| Formula | Space group | Case | Theory | r²SCAN minimum phonon wavenumber (q = 0 optical modes and cell-doubling modes) [cm^-1] |
|---|---|---|---|---|
| SrZn2As2 | P-3m1 | element: Sr | r²SCAN | 37 |
| KNbS2 | P6_3/mmc | - | r²SCAN | 34 |
| KAg3S2 | P-3m1 | element: K | r²SCAN | 24 |
| RbBaBi | Pnma | element: Ba | r²SCAN | 18 |
| BaHgAsH | P3m1 | - | r²SCAN | 35 |
| BaInPbH | P3m1 | element: Ba | r²SCAN | 32 |
| SrCaSi | Pnma | - | r²SCAN | 50 |
| SrZnPH | P4/nmm | - | r²SCAN | 50 |